gas-phase reaction Zr(NHMe)4 → ZrH(NHMe)3 + HN=CH2
functional: CCSD(T)//PBE0-D3(BJ)
remark: not checked against measurements
ΔH(298 K) of reaction: 197.5 kJ mol⁻¹

amorphous Ta₂O₅ with 4.7 OH/nm², reaction O-H* + MoOCl4 → O-MoOCl3* + HCl, 1.27 nm² slab cell, gas phase at 10 Pa
functional: transition-state theory on optB88-vdW//r2SCAN+rVV10
remark: r2SCAN+rVV10 missed its lab check on sticking probabilities; a lower path may exist; a proton moves first, over the path's highest saddle; includes a surface proton's move; one patch of a glass that a learned potential made; other bonds change too; the slab has a lower form
Arrhenius activation energy at 250 °C, relative to the adsorbed state: 0.21 eV
log10(k/s⁻¹) from the adsorbed state at 250 °C: 10.6

the aqueous conversion of [Pb(NO3)2(H2O)2] (roughly pentagonal pyramidal, singlet, ligand bound by 4 O) to [Pb(NO3)2(H2O)] (square pyramidal, singlet, ligand bound by 4 O), balanced by liquid water; ligand, in any protonation state: nitrate
functional: PBE0-D3(BJ)/SMD//B3LYP-D4 with no outer waters
remark: not checked against measurements; a structure keeps a stray imaginary mode
standard Gibbs free energy change at 25 °C: -0.8 kJ mol⁻¹

alpha-PdBi2 in C2/m, r2SCAN structure, axes b < c < a
functional: r²SCAN
average Fermi velocity: 8.16 ×10⁵ m/s

the reaction C2H2* → 2 CH* on Ru(0001)
functional: rev-vdW-DF2
carbon–carbon distance in the transition structure (bond being broken): 2.09 Å
ν_imag of the transition state (magnitude, slab frozen): 249 cm^-1
q_Bader(ads) at the TS: -0.79 e
ZPE difference between transition state and initial state: -0.05 eV

bare Ge(100), with buckled dimers (p(2×2)), F atom (bonded to Ge of the surface; one of 2 alike) of reacted F2 (split into 2 × F (on Ge)), coverage 0.78 per nm²
functional: r2SCAN ΔSCF on r2SCAN+rVV10 geometries
remark: other products may be lower
F 1s XPS binding energy referred to the vacuum level of the surface before adsorption and calibrated to a single measured peak: 688.73 eV

amorphous TiO₂ with 4.1 OH/nm², reaction [C4H12NSi]* + Ru(tmm)(CO)3 → [C4H12NSi]Ru(tmm)(CO)2* + CO (Ru(tmm)(CO)3 = tricarbonyl(trimethylenemethane)ruthenium) at a full inhibitor layer of bis(dimethylamino)dimethylsilane (bound by SiMe2(NMe2)2 + H* → SiC4H12N* + C2H7N; 2.0 per nm²), 1.46 nm² slab cell, gas phase at 10 Pa
functional: transition-state theory on r2SCAN+rVV10
remark: not checked against measurements; an unconfirmed saddle; one patch of a glass that a learned potential made; with estimated vibrations
log10 of the prefactor of the reaction from the adsorbed state in s⁻¹ at 250 °C: 12.5
log10(k/s⁻¹) from the adsorbed state at 250 °C: -5.4

Pca2₁ ZrO₂ with 6.25% Er on cation sites, compensated by vacancies on 1.56% of O sites, unstressed, disorder represented by a single Zr₃₀Er₂O₆₃ quasirandom cell
functional: PBEsol
remark: not checked against measurements
a: 5.265 Å
unit-cell edge b: 5.064 Å
lattice constant c: 5.097 Å

the reaction Al(N(CH3)2)2* + TiF4* → Al(N(CH3)2)2F* + TiF3* on Al-terminated Al3Ti(110)
functional: harmonic transition-state theory on RPBE//rev-vdW-DF2
log10 k_fwd (s⁻¹ per site, unit coverages) at 200 °C: 5.8
log10 k_fwd (s⁻¹ per site, unit coverages) at 300 °C: 7.1
log10 k_fwd (s⁻¹ per site, unit coverages) at 400 °C: 7.9
log10(k_rev/s⁻¹) at 300 °C, per site at unit coverages: 10.6

wurtzite gallium nitride, silver-on-gallium substitution, total magnetization (μB): 3 for q = +1, 2 for q = 0
functional: HISS + one-dimensional multiphonon theory with HSE06 coupling
remark: such values missed their lab check badly, and real capture can be far faster
direct non-radiative multiphonon capture cross-section for holes at room temperature, defect initially in charge state 0: 2.1e-16 cm²

gas-phase ion-pair formation e⁻ + SnH3(iPr) → SnH2(iPr)⁺ + H⁻ + e⁻
functional: CCSD(T)//ωB97X-D3(BJ)
remark: not checked against measurements
0 K thermochemical threshold energy: 9.45 eV

Al(OMe)3 adsorbed on α-cristobalite SiO2(101) with 4.9 single silanols per nm², intact molecule, surface coverage 0.61 nm^-2
functional: RPBE-D3//r2SCAN+rVV10
remark: the same calculation in r2SCAN+rVV10 missed its lab check; counts from the monomer, though the vapour can be largely dimers
E_slab+ads − E_slab − E_ads,free: -1.58 eV